DFT results

LuV2O6 (space group P-1) by r2SCAN+U shifted to the HSE06 gap → refractive index at 589 nm (at 37° from b) 2.26, refractive index at 589 nm (at 36° from c) 2.51, refractive index at 589 nm (at 55° from c) 2.56
MgCN₂ (space group P6₃/mmc, no. 194) by r2SCAN shifted to the HSE06 gap → refractive index at 589 nm (across c) 1.62, refractive index at 589 nm (along c) 2.35
thallium strontium lanthanum sulfide (TlSr₂LaS₄) (space group P2/m, no. 10) by r2SCAN+rVV10 shifted to the HSE06 gap → refractive index at 589 nm (along b) 2.49, refractive index at 589 nm (at 36° from a) 2.50, refractive index at 589 nm (at 18° from c) 2.56
Sc-Ta-Co-Bi compound ScTaCo₂Bi₂ (space group Pmn2₁, no. 31) by r2SCAN shifted to the HSE06 gap → refractive index at 589 nm (along a) 5.87, refractive index at 589 nm (along b) 6.12, refractive index at 589 nm (along c) 5.73